Calculations on a monoclinic BaCuBSe3(001) slab (C2/m) (slab thickness = 14.1 Å) with HSE06 hybrid DFT yield a calculated band gap of 1.80 eV.
Calculations on a rhombohedral Au2Cu3InSn6(11-20) slab (R-3) (slab thickness = 11.2 Å) with r2SCAN+SOC yield a work function of 4.33 eV.
With HSE06 hybrid DFT, we obtain for neutral V_O (next to 1 Ga and 2 Si) in rhombohedral CuGaSi2O6 (R3) (periodic cell with 40 atoms) a calculated widest gap near the Fermi level of 2.850 eV and a calculated gap between filled and empty levels of 2.850 eV.
With DFT-LDA, we obtain for neutral V_In (site 2 of 6) in orthorhombic In6P2AsSb3 (Pmm2) (24 atoms per supercell, pure elements as reference) (remark: doubtful: it includes the strain energy of another functional's geometry) a formation energy of 2.85 eV.